DFT results

Formula  Space group  Functional  Remark  Energy of mixing from Fe3Co3Pt and Fe3Ni3Pt in the I4mm structure [meV/atom]
Fe6CoNi5Pt2  Amm2  EAM (force field)  doubtful: the cell and its end members may not have kept one structure  0.005